DFT results

r²SCAN+U gives calcium cobalt chromium oxide (Ca10CoCr9O40) (I-4m2, tetragonal) a ρ of 3.18 g cm⁻³ and an E_hull (compound itself excluded from the hull) of 37 meV/atom.

r2SCAN predicts that the (103) surface plane of hafnium niobium carbide (HfNb2C2) (Immm, orthorhombic) (remark: on (103), with the saddle 0.50 eV below the gas) has a r2SCAN H2O(g) dissociative chemisorption barrier of 0.00 eV.

PBEsol predicts that lanthanum osmium iridium arsenide (La4Os12Ir3As49) (R-3, rhombohedral) has a bulk modulus K of 141 GPa.

Measurements on CdCl2 (R-3m) find a density of 4.05 g/cm³ (given as relative density) and a cohesive energy of 2.57 eV per atom (heats of formation). r2SCAN predicts that CdCl2 (P42/mnm) has a ρ of 3.99 g cm⁻³, an E_hull (compound itself excluded from the hull) of 23 meV/atom and a cohesion energy of 2.58 eV/atom.